Simulation summary

r2SCAN gives La2Pd4Sn3Sb (P-4m2) a states at Fermi level with spin-orbit coupling of 0.58 per eV per atom.
r2SCAN predicts that KTlIrF6 (P-31c) has a formation energy of -2.12 eV per atom.
r2SCAN gives Ca2SnIrO6 (P21/c) an elastic constant (C44) of 84.0 GPa, an elastic constant (C55) of 60.5 GPa, an elastic constant (C66) of 88.7 GPa, an elastic constant (C15) of 0.7 GPa, an elastic constant (C25) of -3.8 GPa and an elastic constant (C35) of 13.6 GPa.
r2SCAN gives Ba2Nb2TeO10 (Pbca) an elastic constant (C44) of 33.1 GPa, an elastic constant (C55) of 67.2 GPa and an elastic constant (C66) of 41.1 GPa.
r2SCAN gives CaIrGa3Al (Pmma) a plasma frequency of 3.87 eV, a rms Fermi velocity of 6.99 ×10⁵ m/s, a resistivity times mean free path of 24.2 ×10⁻¹⁶ Ω m², a lowest plasma frequency of 3.38 eV, a highest plasma frequency of 4.60 eV and a resistivity times mean free path along best axis of 18.1 ×10⁻¹⁶ Ω m².
r2SCAN gives CsSb(SO4)2 (P212121) an electrons per atom (filled shells, S 3p) of 1.2, a band centre from the valence band top (filled shells, S 3p) of -6.17 eV, an electrons per atom (filled shells, O 2p) of 4.9 and a band centre from the valence band top (filled shells, O 2p) of -3.04 eV.
r²SCAN+rVV10 predicts that Rb2NaHoCl6 (I4/m) has a distance to the next valence band of 0.00 eV.
r2SCAN predicts that LaYNi2B2N2 (P4mm) has an electrons per atom (filled shells, Ni 3d) of 8.7, a band centre from the Fermi level (filled shells, Ni 3d) of -2.46 eV, an electrons per atom (filled shells, B 2p) of 2.2, a band centre from the Fermi level (filled shells, B 2p) of -4.48 eV, an electrons per atom (filled shells, N 2p) of 3.9 and a band centre from the Fermi level (filled shells, N 2p) of -4.51 eV.
r2SCAN gives Sc3TiCo4 (P4/mmm) a mean interband ε2 from 800 to 2500 nm of 17.
r2SCAN predicts that ordered MgIn0.8Al0.2 (P4/mmm) has a wavelength (dip in reflectance) of 660 nm and a reflectance (dip in reflectance) of 67 %.
r2SCAN gives TiTcGa (I4mm) a field gradient Vzz (Ti) of -1.07 ×10²¹ V/m², a field gradient's asymmetry (Ti) of 0.00, a quadrupole coupling size (Ti) of 6.39 MHz, a highest NQR line (Ti) of 1.37 MHz, a field gradient Vzz (Tc) of -11.3 ×10²¹ V/m² and a field gradient's asymmetry (Tc) of 0.00.
r2SCAN predicts that SrCuZnF6 (C2) has a formation energy of -2.87 eV per atom.
r²SCAN+rVV10 gives C5H5BrCuN3O2 (P21/c) a bulk modulus of 18 GPa.
HSE06 gives MnInTaO6 (P42nm) a theoretical least direct gap of 2.80 eV and a theoretical band gap with spin-orbit coupling of 2.80 eV.
r2SCAN gives Y5IrIn4 (P4/mmm) a resistivity times mean free path along worst axis of 38.1 ×10⁻¹⁶ Ω m² and a spin polarisation of current of -3 %.
r2SCAN predicts that Sc2MgAu4Ga (R-3m) has a wavelength (dip in reflectance) of 470 nm and a reflectance (dip in reflectance) of 43 %.
r²SCAN+U predicts that V2(SO4)3 (C2/c) has an electrons per atom (filled shells, V 3d) of 3.1, a band centre from the valence band top (filled shells, V 3d) of -2.32 eV, an electrons per atom (filled shells, S 3p) of 1.2, a band centre from the valence band top (filled shells, S 3p) of -7.50 eV, an electrons per atom (filled shells, O 2p) of 4.9 and a band centre from the valence band top (filled shells, O 2p) of -4.31 eV.
r²SCAN+rVV10 predicts that Rb3Y2PaS6 (C2/m) has an electrons per atom (filled shells, Rb 4p) of 6.0, a band centre from the Fermi level (filled shells, Rb 4p) of -12.93 eV, an electrons per atom (filled shells, Y 4d) of 1.8, an electrons per atom (filled shells, Pa 6d) of 2.4, an electrons per atom (filled shells, Pa 5f) of 1.8 and a band centre from the Fermi level (filled shells, Pa 5f) of -1.72 eV.
r2SCAN gives Sc4Rh2Au (R-3m) a states at Fermi level with spin-orbit coupling of 0.42 per eV per atom.
r2SCAN gives NiCuIn3 (Imma) a width of hyperbolic range of 0.00 eV and a mean interband ε2 from 800 to 2500 nm of 41.
r2SCAN predicts that ScAuAl4Ge2 (R-3m) has a nearest neighbours (Au–Al) of 2.54 Å, a nearest neighbours (Al–Ge) of 2.56 Å and a nearest neighbours (Sc–Ge) of 2.87 Å.
r²SCAN+U+rVV10 gives CsHgVBr6 (C2) a formation energy of -1.07 eV per atom.
r2SCAN predicts that CaSc4Zn5 (P4/mmm) has a colour CIELAB (L*) of 75, a colour CIELAB (a*) of 0.00, a colour CIELAB (b*) of 2 and a colour CIELAB (C*) of 2.
r²SCAN+rVV10 predicts that Rb8Sb2Se (Immm) has a bulk modulus of 13 GPa.
r2SCAN predicts that Cu2F5 (P-1) has an elastic constant (C11) of 50.9 GPa, an elastic constant (C12) of 29.7 GPa, an elastic constant (C13) of 39.5 GPa, an elastic constant (C22) of 154 GPa, an elastic constant (C23) of 43.4 GPa and an elastic constant (C33) of 75.3 GPa.
r2SCAN predicts that Ag2CuAlSe4 (I-4) has a nearest neighbours (Cu–Se) of 2.38 Å, a nearest neighbours (Al–Se) of 2.40 Å and a nearest neighbours (Ag–Se) of 2.60 Å.
r²SCAN+rVV10 shifted to the HSE06 gap predicts that Sb2OF8 (P2/c) has an onset of direct absorption at 1 per μm of 4.80 eV, a theoretical onset above band gap of 0.15 eV, an onset of direct absorption at 10 per μm of 5.48 eV, a direct absorption at 589 nm of 0.00 per μm and an efficiency of an ideal solar cell 0.5 μm thick by direct absorption of 0.0 %.
r2SCAN predicts that NbWB3 (Cmcm) has a reflectance (450 nm) of 56 %, a reflectance (550 nm) of 66 %, a reflectance (633 nm) of 69 % and a reflectance (650 nm) of 70 %.
r2SCAN predicts that Y4Ni4Al (C2/m) has an elastic constant (C11) of 101 GPa, an elastic constant (C12) of 78.7 GPa, an elastic constant (C13) of 73.5 GPa, an elastic constant (C22) of 114 GPa, an elastic constant (C23) of 88.8 GPa and an elastic constant (C33) of 101 GPa.
r2SCAN gives Fr4PdSi2O7 (P-1) an electrons per atom (filled shells, Pd 4d) of 8.6, a band centre from the valence band top (filled shells, Pd 4d) of -1.61 eV, an electrons per atom (filled shells, Si 3p) of 0.9, a band centre from the valence band top (filled shells, Si 3p) of -4.61 eV, an electrons per atom (filled shells, O 2p) of 5.2 and a band centre from the valence band top (filled shells, O 2p) of -2.88 eV.
r2SCAN gives NiCu2Sn4 (C2/m) a permittivity at 633 nm (ε1) of -14 and a permittivity at 633 nm (ε2) of 28.
r2SCAN predicts that Na14Mg2O9 (P-3) has a nearest neighbours (Mg–O) of 2.00 Å and a nearest neighbours (Na–O) of 2.32 Å.